r²SCAN+rVV10 gives AlNb<sub>2</sub>Te<sub>4</sub> in P2<sub>1</sub>/c, no. 14 a DOS at the Fermi level of 0.37 per eV per atom.
r2SCAN gives Ru<sub>2</sub>PdAl<sub>3</sub> in Cmmm, no. 65 a ρλ figure of merit along the worst transport axis of 22.6 ×10⁻¹⁶ Ω m².
r²SCAN+rVV10 predicts that CsAs<sub>2</sub>Se<sub>3</sub> in Pnma, no. 62 has a mean net atomic charge of Cs from Bader analysis of 0.81 e, a mean net atomic charge of As from Bader analysis of 0.43 e and a mean net atomic charge of Se from Bader analysis of -0.56 e.
r2SCAN gives Sc2ZrF11 in Ibam a magnetic moment per atom of 0.07 μB per atom.
r²SCAN + SOC predicts that C<sub>10</sub>H<sub>8</sub>I<sub>3</sub>N<sub>2</sub>Sb in P-1, no. 2 has a spin-orbit-induced spin splitting in the valence band of 0.00 meV, a valence-band spin-splitting coefficient α of 0.00 eV Å, a conduction-band spin splitting of 0.00 meV and a spin-splitting parameter α of the conduction band of 0.00 eV Å.
r²SCAN+U gives Mn<sub>12</sub>O<sub>17</sub>F<sub>7</sub> in P1, no. 1 an atomic volume of 10.1 A^3/atom.
r2SCAN gives Sr3Mg3In8 in Immm an avg. Bader vol. (Sr) of 21.3 Å³, an avg. Bader vol. (Mg) of 12.8 Å³ and an avg. Bader vol. (In) of 35.2 Å³.
r2SCAN gives LiMgGe in Pmmn, no. 59 a number of 4s electrons per germanium atom in filled states of 1.7, a barycentre of the filled part of the Ge 4s band referenced to the Fermi energy of -8.30 eV, a number of 4p electrons per germanium atom in filled states of 4.0 and a barycentre of the filled part of the Ge 4p band referenced to the Fermi energy of -2.28 eV.